Calculated properties

[r2SCAN+U] monoclinic IrNiCa2O6 [P21/c, monoclinic]: computed E_g^dir = 0.75 eV, computed E_g^SOC = 0.59 eV
[r2SCAN] monoclinic PaCs3F8 [C2/c, monoclinic]: EFG V_zz (Pa) = 40.3 ×10²¹ V/m², EFG asymmetry parameter η at the Pa site = 0.33
[r2SCAN+rVV10] monoclinic C7H5ClN4O [P21/c, monoclinic]: mean Bader basin volume V_Bader of C = 10.6 Å³, mean Bader basin volume V_Bader of H = 6.5 Å³, mean Bader basin volume V_Bader of O = 15.8 Å³, mean Bader basin volume V_Bader of N = 11.3 Å³, mean Bader basin volume V_Bader of Cl = 27.2 Å³
[r2SCAN] MoNi12Cu3 [P4/mmm]: Mo 4d contribution to N(E_F) in states per eV per Mo atom = 0.94, Ni 3d contribution to N(E_F) in states per eV per Ni atom = 0.78, Cu 3d contribution to N(E_F) in states per eV per Cu atom = 0.27
[r2SCAN] tetragonal Zr4Sc [I4/m, tetragonal]: shortest Sc–Zr distance = 3.20 Å, shortest Zr–Zr bond length = 3.20 Å
[r2SCAN] monoclinic ScCu2Se3 [C2/m, monoclinic]: Cu 3d contribution to N(E_F) in states per eV per Cu atom = 0.46, Sc 3d contribution to N(E_F) in states per eV per Sc atom = 0.21, Se 4p contribution to N(E_F) in states per eV per Se atom = 0.58
[r2SCAN+rVV10] monoclinic VAuO4 [Cc, monoclinic]: mean Bader basin volume V_Bader of Au = 17.9 Å³, mean Bader basin volume V_Bader of V = 7.8 Å³, mean Bader basin volume V_Bader of O = 15.7 Å³
[r2SCAN] monoclinic TaNpO6 [C2/m, monoclinic], Mössbauer signal from 237Np nuclei: Np isomer shift δ (vs. NpAl2) = -84 mm/s, neptunium nuclear quadrupole coupling e²Qq = 5.64 mm/s, EFG V_zz (Np) = 2.88 ×10²¹ V/m², EFG asymmetry parameter η at the Np site = 0.21
[r2SCAN] monoclinic Pd4Sr4O11 [Pm, monoclinic]: shortest Pd–O distance = 1.99 Å, shortest Sr–O distance = 2.41 Å
[r2SCAN+U] CaCrP2O7 [P-1]: fully spin-polarised energy range at the top of the valence band = 2.71 eV, CBM offset between the two spin channels = 1.17 eV
[r2SCAN] cubic Sc6YSe8 [Fm-3m, cubic]: mean atomic volume = 21.8 Å³ per atom
[r2SCAN] rhombohedral Nb2O3F3 [R-3m, rhombohedral]: plasma frequency = 3.43 eV, Fermi-surface rms average of v_F = 4.69 ×10⁵ m/s, product of electrical resistivity ρ and carrier mean free path λ = 19.8 ×10⁻¹⁶ Ω m², lowest Drude plasma frequency = 2.82 eV, ω_p,max = 3.70 eV, product of resistivity and electron mean free path along the most favourable axis = 17.7 ×10⁻¹⁶ Ω m²
[r2SCAN+rVV10] tetragonal In2GeTe [I-42d, tetragonal]: computed min. direct gap (incl. SOC) = 0.08 eV
[r2SCAN] rhombohedral Cu6PtPdBa2 [R-3m, rhombohedral]: reflectance at 450 nm = 49 %, reflectance at 550 nm = 52 %, reflectance at 633 nm = 62 %, reflectance at 650 nm = 62 %
[r2SCAN] orthorhombic Pt3NiV2 [Cmmm, orthorhombic]: V 3d contribution to N(E_F) in states per eV per V atom = 1.40, Ni 3d contribution to N(E_F) in states per eV per Ni atom = 0.91, Pt 5d contribution to N(E_F) in states per eV per Pt atom = 0.43
[r2SCAN] V11Pt [Immm]: stiffness coefficient c44 = 43.1 GPa, stiffness coefficient c55 = 85.3 GPa, stiffness coefficient c66 = 50.1 GPa
[r2SCAN+rVV10] rhombohedral AuCsBr2 [R-3m, rhombohedral]: energy separation between the two highest valence bands = 0.00 eV
[r2SCAN] rhombohedral rhodium(III) fluoride (RhF3) [R-3c, rhombohedral]: shear modulus G = 39.7 GPa, elastic modulus (E) = 99.7 GPa, Poisson's ratio ν = 0.26, volumetric mass density = 5.67 g/cm^3, bulk modulus B = 66.6 GPa, Ranganathan–Ostoja-Starzewski anisotropy index = 2.8
[r2SCAN+rVV10] monoclinic CuAgSbTe3 [P21/m, monoclinic]: plasma frequency = 3.41 eV, Fermi-surface rms average of v_F = 5.36 ×10⁵ m/s, product of electrical resistivity ρ and carrier mean free path λ = 24.3 ×10⁻¹⁶ Ω m², lowest Drude plasma frequency = 2.71 eV, ω_p,max = 3.85 eV, product of resistivity and electron mean free path along the most favourable axis = 18.7 ×10⁻¹⁶ Ω m²
[r2SCAN+U shifted to the HSE06 gap] ferberite (ferrous tungstate) [P2/c, monoclinic]: RI (long-wavelength limit) = 2.31, optical permittivity ε_opt = 5.36, n at 589 nm = 2.46, static electronic birefringence = 0.162, double refraction for 589 nm light = 0.202, direct absorption edge (α = 1 μm⁻¹) = 2.45 eV; vs experiment: refractive index = 2.4 (ferberite, at 671 nm)
[r2SCAN] hexagonal TmSrSi4N7 [P63mc, hexagonal]: electron DOS mass m_de = 0.51 m0, effective density of states at the conduction band edge at room temperature = 9.1e+18 cm⁻³, gap to the next-higher conduction band = 0.07 eV, valence-band hole effective mass = 1.9 m0, density of states effective mass of holes = 5.2 m0, effective density of states in the valence band at room temperature = 3e+20 cm⁻³
[r2SCAN] Ca2ZnBiSb [Cmc21]: E_g (r2SCAN, no SOC) = 0.32 eV
[r2SCAN+rVV10] rhombohedral In2HoKI6 [R3, rhombohedral]: EFG V_zz (K) = 0.76 ×10²¹ V/m², EFG asymmetry parameter η at the K site = 0.00, absolute value of the nuclear quadrupole coupling constant of potassium = 1.11 MHz, highest-frequency K NQR line = 0.556 MHz
[r2SCAN+rVV10 shifted to the HSE06 gap] tetragonal AuCuRb2Br2Cl4 [I4/mmm, tetragonal]: direct absorption edge (α = 10 μm⁻¹) = 0.72 eV, ideal solar cell efficiency for a 0.5 μm thick absorber with direct absorption only = 17.3 %
[r2SCAN] monoclinic PuNp2U3N6 [C2/m, monoclinic]: U 6d contribution to N(E_F) in states per eV per U atom = 0.17, U 5f contribution to N(E_F) in states per eV per U atom = 0.98, Np 6d contribution to N(E_F) in states per eV per Np atom = 0.20, Np 5f contribution to N(E_F) in states per eV per Np atom = 0.69, Pu 6d contribution to N(E_F) in states per eV per Pu atom = 0.22, Pu 5f contribution to N(E_F) in states per eV per Pu atom = 0.99
[HSE06] monoclinic C6H12CuN4OS2 [Cc, monoclinic]: computed E_g^dir = 3.64 eV
[r2SCAN] rhombohedral W6V7 [R-3m, rhombohedral]: computed E_gap = 0.00 eV
[r2SCAN] Ti2NiSb [P21/m]: stiffness coefficient c11 = 234 GPa, stiffness coefficient c12 = 81.7 GPa, stiffness coefficient c13 = 86.7 GPa, stiffness coefficient c22 = 199 GPa, stiffness coefficient c23 = 124 GPa, stiffness coefficient c33 = 162 GPa
[r2SCAN] Fr2Mg3F8 [C2/m]: energy separation between the two highest valence bands = 0.04 eV
[r2SCAN] hexagonal Al3ZnHf2 [P63/mmc, hexagonal]: E_form = -0.48 eV per atom
[r2SCAN] orthorhombic In4RhMg [Pmma, orthorhombic]: reflectance at 450 nm = 63 %, reflectance at 550 nm = 66 %, reflectance at 633 nm = 67 %, reflectance at 650 nm = 67 %
[r2SCAN] orthorhombic InZr3N [Cmcm, orthorhombic]: stiffness coefficient c44 = 80.8 GPa, stiffness coefficient c55 = 96.4 GPa, stiffness coefficient c66 = 99.7 GPa